Calculated properties

AM05 run on PtNiSi2 (Pmc2_1, #26) finished: electronic density of states near the Fermi level (within about 0.2 eV) = 0.232 states/eV per atom
LDA run on GeSi2 (P3m1, #156) finished: theoretical largest gap near EF = 0.295 eV, theoretical E_gap (HOMO-LUMO) = 0.295 eV
r2SCAN run on TaNb (Cmmm), (010) surface, 18.6 Å film finished: theoretical bandgap energy = 0.00 eV
r2SCAN+SOC run on HfNbO4 (Pmmn, #59), (100)-oriented surface, 3.6 Å thin film (remark: doubtful: it includes the strain energy of another functional's geometry) finished: γ_surf = 0.98 J/m^2
PBEsol run on Zr3TiO8 (I-42m, #121), neutral Ti interstitial, supercell size: 24 atoms, reference: pure elements finished: formation enthalpy = 0.87 eV
optB88-vdW run on NbSSe (R3m, #160), isolated sheet, number of layers: 1 (remark: doubtful) finished: workfunction = 5.85 eV
LDA run on Nb2AsP (Imm2, #44), (010)-oriented surface, 3.4 Å thin film finished: electron affinity χ = 5.06 eV
PBEsol run on C54 TiGe2 (Fddd), (100) surface, 6.2 Å film finished: workfunction = 4.08 eV
GLLB-SC run on GaAlP2, (11-20) surface slab, ~8 Å thick ({110} of the parent cubic lattice), outermost P replaced by As finished: theoretical minimum direct energy gap = 2.434 eV
optB88-vdW run on ZrMo2 (I41/amd), neutral Zr vacancy, under -0.8% of biaxial strain in the (001) plane, 24-atom cell, Zr-rich (remark: doubtful: it includes the strain energy of another functional's geometry) finished: formation enthalpy = 4.92 eV
r2SCAN+rVV10 run on TiAsCl (P3m1), sheet, 1 layer (remark: doubtful) finished: electron affinity χ = 4.41 eV
r2SCAN run on RuCuAl (F-43m, #216) finished: E_f = 0.20 eV per atom
HSE06@PBE run on MgZnS2 (R3m, #160), (11-20)-oriented surface, 3.9 Å thin film finished: theoretical minimum direct energy gap = 4.268 eV
PET-OMat-S (machine-learned potential) run on Gd3AlC (Pm-3m) finished: mean atomic volume = 24.0 Å3/atom
LDA run on PtCuSn2 (P-3m1, #164), (10-10)-oriented surface, 14.1 Å thin film (remark: doubtful: the k-mesh, or the interpolation on it, may be too coarse) finished: electronic density of states near the Fermi level (within about 0.2 eV) = 0.398 states/eV per atom
LDA run on Cd2SnO4 (Pbam), (010) surface, 5.0 Å film (remark: doubtful: it includes the strain energy of another functional's geometry) finished: γ_surf = 1.28 J/m^2